DFT results

Crystal  System  Functional  Remark  Oxygen-17 quadrupolar coupling C_Q [MHz]
amorphous In-Ga-Zn oxide (In:Ga:Zn = 1:1:4)  O atom (bonded to 2 Ga and 1 Zn; 1.94 Å from the defect) at an O vacancy (charge +2; the missing O was bonded to 1 In, 1 Ga and 2 Zn; nearest metals Ga at 2.0 Å, Zn at 2.1 Å, Zn at 2.6 Å, In at 2.7 Å and Zn at 3.2 Å)  LAK on r2SCAN geometries  such values missed their lab check; a learned potential made the glass; includes a lasting rearrangement of the glass  6.09